Mg<sub>2</sub>PdSc (110) (space group No. 216), 7.1 Å film
functional: HSE06
calculated band gap: 0.00 eV

Al<sub>6</sub>Co<sub>3</sub>Ni<sub>2</sub>Rh (space group No. 12)
functional: PBEsol
net spin moment: 0.10 Bohr magnetons per atom